DFT results

Task: estimate the DFT-r2SCAN result for RuSnCaO6 (space group P-31c).
Answer: states at the Fermi level 0.45 per eV per atom

Task: estimate the DFT-r2SCAN result for Al2VNb (space group I4/mmm).
Answer: states at the Fermi level 0.45 per eV per atom

Q: What does DFT-r2SCAN give for MnZr8 (space group I4/mmm)?
A: The states at the Fermi level is 1.27 per eV per atom.

Q: What does DFT-r2SCAN give for GaCoSc (space group C2/m)?
A: The states at the Fermi level is 0.46 per eV per atom.